DFT results

- AsSc₄Te₄ (space group C2/m): LDA E_f -1.36 eV per atom
- MgCd2ZnSe4 (space group P-42m): r²SCAN calculated smallest direct gap 1.673 eV
- F₃Rn (space group P2₁/c): PET-MAD-S 1.6+D3(BJ) (machine-learned potential) modulus of rigidity (Hill average) 10.94 GPa, E_Hill 27.05 GPa, Poisson's ratio from the Hill-averaged bulk and shear moduli 0.236
- Al₃Co₂Ta (space group P4/mmm): mBEEF mean atomic volume 12.8 Å3/atom
- ScBiS (space group P4/nmm): GGA-PBEsol E_f -0.95 eV per atom
- C₁₄H₁₄Cl₂ZnN₂O (space group P1̄), on the lattice of C14H14Cl2HgN2O: HSE06+D3 mean nearest-neighbour distance 1.234 Å, mean bond length between the Zn site and its 5 nearest neighbours 2.290 Å
- AlCuSe₂ (space group Pmn2₁): WC E_f -0.50 eV per atom
- O₆SbSr₂Ta (space group R3̄), at 6 GPa: r²SCAN lowest zone-centre optic mode frequency (negative when imaginary) -109.4 cm⁻¹